r²SCAN molecular dynamics run on fluorinated monoclinic HfO2(-111), with 18.3 F per nm², after adding 6.1 HF per nm², one impact of a neutral 50 eV Ar atom, incident along the normal, on a line that passes 1.12 Å from H 2.2 Å below the top and 0.58 Å from O 2.9 Å below the top, slab at 0 K (remark: one trajectory, not a mean) finished: largest depth attained by Ar along the inward normal from the uppermost host atom (negative above it) = 3.55 angstrom, minimum projectile–F separation during the impact = 1.82 angstrom, minimum projectile–H separation during the impact = 1.53 angstrom, minimum projectile–Hf separation during the impact = 1.75 angstrom, minimum projectile–O separation during the impact = 1.49 angstrom
harmonic transition-state theory on RPBE//rev-vdW-DF2 run on reaction Ru(C2H5)Cp(CO)2* → RuCp(CO)2* + C2H5* on Ru(0001) precovered with 7.5 CO per nm², 1.59 nm² cell (remark: may be too fast, as any rise to the separated fragments isn't counted; the reactant is unbound in this method, so this means little) finished: log10 of the forward rate constant in s⁻¹ at 200 °C = 4.8, log10 of the forward rate constant in s⁻¹ at 300 °C = 6.1, log10 of the forward rate constant in s⁻¹ at 400 °C = 7.1